r2SCAN+rVV10 predicts that the (101) surface of IrIn2 (space group I4/mcm) (8.5 Å film) has a calculated band gap of 0.0 eV.
r2SCAN gives the (1 0 1) surface plane of Y₃ScAg₂ (space group P4/mmm, #123) (t_film = 13.6 Å) a calculated band gap of 0.0 eV.
HSE06 gives the (1 0 1) surface plane of Ag₉Cu (space group P4/mmm, #123) (t_film = 11.3 Å) a calculated band gap of 0.0 eV.
HSE06 predicts that Cs₃TlCd₂Ti₂O₈ (space group P4̄, #81) has a calculated band gap of 4.1 eV.
mBEEF gives the (1 0 0) surface plane of dicadmium stannate (space group C2/m, #12) (t_film = 10.0 Å) a calculated band gap of 1.3 eV.
r2SCAN gives the (0 0 1) surface plane of HfMn₄P₂ (space group P4₂/mnm, #136) (t_film = 9.0 Å) a calculated band gap of 0.0 eV.
HISS gives the (1 0 0) surface plane of Ta₂NbWRu₂ (space group Cmmm, #65) (t_film = 4.4 Å) a calculated band gap of 0.0 eV.
B1WC predicts that CaAl₂Se₂Te₂ (space group Cccm, #66) has a calculated band gap of 2.9 eV.